DFT-r2SCAN run on MnNi2 [I41/amd, no. 141] finished: enthalpy of formation = -0.19 eV per atom